{"compound": "S2Se", "space_group": "C2", "method": "PBE+D3(BJ)", "a-axis length [Å]": 7.553, "b [Å]": 4.030, "cell parameter along the c axis [Å]": 4.668, "crystal density [g/cm3]": 3.345, "average nearest-neighbor distance ⟨dNN⟩ [Å]": 2.141, "Se–neighbour distance averaged over the 2 closest atoms [Å]": 2.269}
{"compound": "CsCl-type RuSi(110) surface", "space_group": "Pm-3m", "system": "4.1 Å film", "method": "RPBE", "density of states within about 0.2 eV of the Fermi energy [states/eV per atom]": 0.758}
{"compound": "AsIn2P", "space_group": "P3m1", "method": "GFN1-xTB (tight binding)", "volume per atom [Å³/atom]": 27.3}
{"compound": "S3Se", "space_group": "Im-3m", "method": "PBEsol+D3(BJ)", "volume per atom [Å³/atom]": 17.2}
{"compound": "MoP", "space_group": "P-6m2", "method": "LDA", "remark": "doubtful: it includes the strain energy of another functional's geometry", "formation enthalpy [eV per atom]": -0.76}
{"compound": "niobium vanadium carbide (Nb4V2C3)", "space_group": "C2/m", "system": "(110) slab, 12.0 Å film", "method": "MACE-MPA-0 (machine-learned potential)", "surface energy [J/m²]": 2.70}
{"compound": "tungsten molybdenum nitride (WMo3N4)", "space_group": "P-6m2", "system": "neutral N self-interstitial, 32-atom cell", "method": "PBEsol", "density of states within about 0.4 eV of the Fermi energy [states/eV per atom]": 0.359}
{"compound": "ReSTe", "space_group": "F-43m", "method": "revPBE", "calculated HOMO-LUMO gap [eV]": 0.133}
{"compound": "zirconium tantalum carbide (ZrTa2C3)", "space_group": "P2_1/m", "system": "(100) slab, 11.1 Å film", "method": "r²SCAN+D3(BJ)-ATM", "remark": "doubtful: it includes the strain energy of another functional's geometry", "surface energy [J/m²]": 3.58}
{"compound": "MgW intermetallic", "space_group": "Cmmm", "system": "(100) slab, 6.7 Å film", "method": "PBE", "average nearest-neighbor distance ⟨dNN⟩ [Å]": 2.683, "separation of the film's two opposite outermost atomic planes [Å]": 5.527, "minimum atomic pair distance r_min [Å]": 2.576}
{"compound": "BiSbSnTe4", "space_group": "R3m", "method": "LAK", "reciprocal of the direction-averaged inverse hole effective mass [m_0]": 0.056}
{"compound": "Na2CdPb intermetallic", "space_group": "F-43m", "system": "(110) slab, 10.6 Å film", "method": "PBE", "remark": "doubtful", "density of states within about 0.2 eV of the Fermi energy [states/eV per atom]": 0.176}
{"compound": "vanadium tantalum carbide (VTaC2)", "space_group": "P4/mmm", "system": "(110) slab, 6.5 Å film", "method": "PBEsol", "density of states within about 0.2 eV of the Fermi energy [states/eV per atom]": 0.673}
{"compound": "Pb8Se5S3", "system": "sheet", "method": "LDA", "remark": "doubtful", "electron affinity (EA) [eV]": 4.34}
{"compound": "Mo2SeTe3", "space_group": "P3m1", "system": "substitutional As impurity at the Te site (site 3 of 3), 16.7% As", "method": "rev-vdW-DF2", "average distance from the dopant site to its 3 nearest neighbors [Å]": 2.508, "change in cell volume per atom [%]": -3.895}
{"compound": "C2Si(11-20) surface", "space_group": "P3m1", "system": "8.8 Å film", "method": "PW91", "VBM depth below vacuum [eV]": 4.98}